Simulation summary

formula & space group & case & functional & remark & highest Γ-point phonon frequency [1/cm] \\
\hline
Si4CGe3 & P-4m2 & - & HSE06 & without LO-TO splitting & 590 \\
YZrF6 & Fm-3m & on the lattice of ScZrF6 & HSE06 & without LO-TO splitting & 660 \\
Ir5Pt3 & P4/mmm & - & MACE-MPA-0 (machine-learned potential) & without LO-TO splitting & 181 \\
SrRh2B2N & I4/mmm & - & HSE06 & without LO-TO splitting & 1191 \\
GaAl4N2P3 & I-4m2 & -1.2% biaxial strain in the (001) plane & r²SCAN & without LO-TO splitting & 628 \\
Li4Sn2Se3STe2 & P1 & - & MACE-MPA-0+D3(BJ) (machine-learned potential) & without LO-TO splitting & 404 \\
In3Ga2N4As & R3m & +2.25% uniaxial strain along [0001], other dimensions held & r²SCAN & without LO-TO splitting & 635 \\
Sn2Pb3Se2Te3 & R3m & - & PBEsol & without LO-TO splitting & 141 \\